Computed values

PET-OMat-S (machine-learned potential) predicts that Y2NAs (P3m1) (remark: without LO-TO splitting) has a highest zone-center phonon frequency of 478 cm-1.
GGA-PBEsol gives Au (R-3m) (remark: without LO-TO splitting) a highest zone-center phonon frequency of 128 cm-1.
CHGNet 0.3.0 (machine-learned potential) gives SnSi3 (R3m) (+1.5% uniaxial strain along [0001]) (remark: without LO-TO splitting) a highest zone-center phonon frequency of 332 cm-1.
r²SCAN predicts that CuMg (Pm-3m) (remark: without LO-TO splitting) has a highest zone-center phonon frequency of 242 cm-1.